Q: What does r2SCAN meta-GGA give for an In atom (bonded to 6 O; to 5 O without the defect; 3.68 Å from the defect) at an O vacancy holding one H (charge -1; as H on metal; the missing O was bonded to 2 In and 2 Zn; nearest metals Zn at 2.0 Å, Zn at 2.1 Å, In at 2.1 Å, In at 2.3 Å and In at 3.7 Å) in amorphous multicomponent oxide with In, Ga and Zn cations in a mole ratio of 5:1:6 (remark: such values missed their lab check, which had only other elements; a learned potential made the glass; metals trap two of the electrons, and in HSE06 such forms are almost never as stable as charge +1; includes a lasting rearrangement of the glass)?
A: The quadrupole coupling C_Q of ¹¹⁵In is -299 MHz and the field-gradient asymmetry η is 0.54.

Task: estimate the PBE0-D3(BJ) result for gaseous SiI4.
Answer: Si-I distance (centre to ligand) 2.431 Å, intrinsic atomic orbital charge on the central Si 0.43 e and Bader charge on the central Si 2.06 e

Q: What does a collision-limit estimate on ωB97M(2)//PBE0-D3(BJ) with Lindemann falloff give for the gas-phase reaction MoO2 → MoO + O (remark: not checked against measurements)?
A: The log10 of an upper bound on the rate constant in s⁻¹ (300 °C, in 100 Pa of N2) is -48.4.

Task: estimate the RPBE ΔSCF on r2SCAN+rVV10 geometries result for a Cl atom (bonded to Zr) of intact adsorbed ZrCl4 on bare Ir(111) slab (coverage 0.98 × 10¹⁴ cm⁻²) (remark: its lab check passed, but had no case like this).
Answer: core-level Cl 2p3/2 binding energy (from the Fermi level, calibrated to one measured line) 198.07 eV

Task: estimate the LAK result for Lu5Si3C (space group P63/mcm) (r²SCAN geometry).
Answer: product ρλ of resistivity and mean free path (constant mean free path, along a) 52.2 ×10⁻¹⁶ Ω m², product ρλ of resistivity and mean free path (constant mean free path, along c) 14.8 ×10⁻¹⁶ Ω m² and product ρλ of resistivity and mean free path (constant mean free path, from the conductivity's mean over directions) 28.3 ×10⁻¹⁶ Ω m²

Task: estimate the HSE06 + one-dimensional multiphonon theory result for P incorporated on the O sublattice (P(O)) in MgO (space group Fm-3m) (spin magnetic moments of 0 and 1 μB in charge states +5 and +4, respectively) (remark: it has rearranged away from the named sites; one charge is never the lowest (negative U); an unsure charge correction; the carrier changes its orbital on the way; one vibration describes it poorly; from an extrapolated curve; other routes probably dominate; depends on where the coupling is taken; such values missed their lab check badly, and real capture can be far faster).
Answer: direct multiphonon capture cross-section at 300 K (electron capture at charge +5) 1.3e-21 cm², direct multiphonon capture cross-section at 150 K (electron capture at charge +5) 9.2e-22 cm², direct multiphonon capture cross-section at 450 K (electron capture at charge +5) 5.1e-21 cm², direct multiphonon capture coefficient at 300 K (electron capture at charge +5) 2.6e-14 cm³/s and activation energy of the capture cross-section near 300 K (electron capture at charge +5) 0.06 eV

Q: What does RPBE give for a single Mo adatom on W(110) with Cr in a quarter of its top layer (remark: the same calculation in r2SCAN+rVV10 missed its lab check on metal adatoms; the slab's magnetism may be an artefact; the added element's arrangement is assumed)?
A: The adsorption energy from the free atom (negative if bound) is -5.334 eV.

Task: estimate the r2SCAN+rVV10 on rescaled rev-vdW-DF2 geometries result for substitutional O on one Si site 2.7 Å below the Si-terminated IrSi(011) surface (axis convention b < a < c, O relaxes away from the substitutional site) (remark: the same calculation in rev-vdW-DF2 missed its lab check on pure metals).
Answer: substitution energy (O taken from gaseous H2O minus H2, Si returned to solid Si) 5.30 eV and segregation energy (from the like site 4.5 Å deep, negative if this site is favored) 0.27 eV